formula  space group  case  functional  remark  result
Ni4BGe  P4/mmm  -  PET-OMat-S (machine-learned potential)  without LO-TO splitting  top zone-centre optical mode 498 cm⁻¹
ZnCdSn2O6  R3  -  HSE06@PBE  -  calculated lowest direct bandgap 2.677 eV
MgLa2TiO6  R-3  -  WC  -  calculated band-gap energy 3.3 eV
RbMg4PAs2  P4/mmm  -  hybrid DFT (HSE06)  -  softest optical mode frequency at q = 0 (negative if unstable) 39.25 cm⁻¹
Cd3PbS3Se  P4/mmm  same cell size and shape as Cd3HgS3Se  DFT-PBEsol  -  calculated band-gap energy 0.0 eV
MgCdZn4Te6  Cm  -  DFT-PBEsol  -  me* 0.10 m0
NbCr3C2N2  C2/m  -  PET-OMat-S (machine-learned potential)  without LO-TO splitting  top zone-centre optical mode 681 cm⁻¹
BiNbO4  P-1  -  DFT-PBEsol  doubtful  mh* (harmonic average over directions) 1.269 m0
Sr2CrTaO6  P4/mbm  ISPIN = 1  DFT (r2SCAN)  -  calculated band-gap energy 0.0 eV
PbZrSn2O7  P21/m  -  hybrid DFT (HSE06)  -  average distance from the Sn site to its 6 nearest neighbors 2.071 angstrom
MoO3-II  P21/m  +3% shear strain between [100] and [010]  rev-vdW-DF2  -  optical transition energy (median) 5.178 eV; strain energy Es 2.344 meV/atom; shearing stress 1.955 GPa
rubidium germanium trichloride  Cmcm  -  PET-MAD-S 1.6 (machine-learned potential)  without LO-TO splitting  top zone-centre optical mode 225 cm⁻¹
SrGeCl6  Fm-3m  -  PBEsol+D3(BJ)-ATM  -  calculated band-gap energy 1.6 eV
Ti2RuNiP2  I-42d  -  hybrid DFT (HSE06)  -  average volume per atom 14 Å³/atom
Ba2CoNiSb2  P-6m2  -  GAM  doubtful  enthalpy of formation -0.2 eV per atom
W4BC  P2/c  (100) plane strained biaxially by +1.5%, remaining dimensions unchanged  DFT-PBEsol  -  average DOS within approximately ±0.4 eV of the Fermi level 0.450 states/eV per atom; strain energy Es 12.29 meV/atom; mean in-plane stress σ∥ (positive = tensile) 10.26 GPa
Pt3Pb7  Im-3m  -  MACE-MPA-0 (machine-learned potential)  -  incompressibility 64 GPa
SrGeS2  P4/mmm  -  DFT (r2SCAN)  -  incompressibility 60 GPa
Lu2GeBr2  P-3m1  -  rev-vdW-DF2  -  average volume per atom 27 Å³/atom
Cu3Fe2Co  Pm  -  DFT-PBEsol  -  total magnetic moment per atom 1.1 Bohr magnetons per atom
VZnGa  P63/mmc  under 3 GPa  DFT-PBEsol  -  total magnetic moment per atom 0.3 Bohr magnetons per atom
SnPt4SSe9  P3m1  -  optB88-vdW  -  calculated band-gap energy 0.0 eV
WAsBi  I4/mmm  -  r²SCAN+rVV10  -  average DOS within approximately ±0.2 eV of the Fermi level 0.667 states/eV per atom
BaMgPH  P4/nmm  same cell size and shape as BaMgAsH  DFT (r2SCAN)  -  calculated lowest direct bandgap 1.987 eV
Rb2CaBr4  I4/mmm  -  DFT (r2SCAN)  -  me* 0.39 m0
LaCN2F  Cmcm  -  hybrid DFT (HSE06)  -  calculated lowest direct bandgap 3.886 eV
WSi2C3  Cmc21  -  DFT-PBEsol  -  enthalpy of formation 0.2 eV per atom
Be3HgS4  P-43m  -  PET-OMat-S (machine-learned potential)  without LO-TO splitting  top zone-centre optical mode 539 cm⁻¹
Cs2HI  P4/mbm  (001)-plane biaxial strain: -0.5%  DFT-PBEsol  without LO-TO splitting  top zone-centre optical mode 613 cm⁻¹
MgAg2SiOSe3  Cm  -  OFR2  -  calculated band-gap energy 0.2 eV
Ag3Zn2F7  I4/mmm  under 8 GPa  DFT (r2SCAN)  doubtful  mh* (harmonic average over directions) 3.511 m0
C9H5N  P-1  -1.5% biaxial strain in the (010) plane  r²SCAN+rVV10  doubtful  mh* (harmonic average over directions) 3.211 m0